First-principles data

According to HSE06, cubic CoPO (P213, No. 198) has an electron effective mass m* of 2.02 mₑ.
At the r2SCAN+D3(BJ) level, trigonal ordered Ga0.875Al0.125Te0.375Se0.625 (P3m1, No. 156) (-0.75% biaxial strain in the (0001) plane) shows an electron effective mass m* of 0.54 mₑ.
When Nb2O5 (α) is measured, the electron mass is 4 m_e (oxygen-deficient, n-type, Seebeck effect). According to HSE06, R-Nb2O5 (C2/m, No. 12) (-1.2% uniaxial strain along [001]) has an electron effective mass m* of 0.58 mₑ.
According to TASK, hexagonal CHF3 (P63, No. 173) (at 8 GPa) (remark: doubtful) has an electron effective mass m* of 4.56 mₑ.
At the PBEsol+D3(BJ) level, monoclinic LiSeAsS (Cm, No. 8) (remark: doubtful) shows an electron effective mass m* of 0.12 mₑ.
At the r2SCAN level, LiZrIrSi (F-43m) shows an electron effective mass m* of 0.44 mₑ.
At the r2SCAN level, BaSeBr (Immm) shows an electron effective mass m* of 0.55 mₑ.
According to r2SCAN+rVV10, RbKSrCr2O8 (R3m) (+3% biaxial strain in the (0001) plane) has an electron effective mass m* of 3.00 mₑ.
At the r2SCAN-L level, trigonal ordered Hf0.5Zr0.5SiC2 (P3m1, No. 156) (remark: doubtful) shows an electron effective mass m* of 0.70 mₑ.
At the TASK level, trigonal ordered W0.5Mo0.5Se0.25Te1.75 (P3m1, No. 156) (+1% uniaxial strain along [1-100]) shows an electron effective mass m* of 0.69 mₑ.
At the PBEsol level, davemaoite (CaSiO3) (Pm-3m, No. 221) (at 9 GPa) shows an electron effective mass m* of 0.41 mₑ.
According to r2SCAN, orthorhombic ordered CsCaAs0.25P0.25Sb0.5 (Aem2, No. 39) (at 3 GPa) has an electron effective mass m* of 0.48 mₑ.
According to r2SCAN+D4, monoclinic C18H15NO2 (P21, No. 4) (remark: doubtful: the cell isn't fully relaxed) has an electron effective mass m* of 2.52 mₑ.
According to HSE06, rhombohedral Au3VS3Te (R3m, No. 160) (remark: doubtful) has an electron effective mass m* of 1.81 mₑ.
At the PBEsol level, GeSi13 (Cm) (-1.6% uniaxial strain along [010]) (remark: doubtful: the gap is so narrow that the bands may be inverted) shows an electron effective mass m* of 0.26 mₑ.
According to PBEsol, M'-YTaO4 (+3.6% shear strain between [010] and [001]) has an electron effective mass m* of 1.65 mₑ.